Computed values

HSE06 hybrid DFT run on wurtzite aluminium nitride in P6₃mc, oxygen–silicon complex (O(N)–Si(Al)), charge +1, spin 1/2, about Cs symmetry, nucleus: Al with 4 N at 1.87 to 1.92 Å, 3.02 Å from the atom with the most spin, mean of 2 alike (remark: this charge is never the stable one) finished: ²⁷Al quadrupolar coupling constant = 4.20 MHz, electric field gradient asymmetry parameter = 0.71, site spin magnetisation (Voronoi-cell integration) = 0.013 electrons, s-orbital spin population in the atom's PAW sphere = 0.003 electrons, Np↑ − Np↓ in the atom's PAW sphere = 0.004 electrons, integrated d spin density inside the atomic PAW sphere = 0.002 electrons
DD-PBE0 on HSE06 geometries run on sapphire (aluminum(III) oxide), carbon–zinc complex (C(Al)–Zn(Al)), charge -1, spin 1/2, about C1 symmetry, nucleus: Al with 6 O at 1.75 to 2.06 Å, 3.1 Å from the atom with the most spin finished: ²⁷Al quadrupolar coupling constant = -7.99 MHz, site spin magnetisation (Voronoi-cell integration) = 0.009 electrons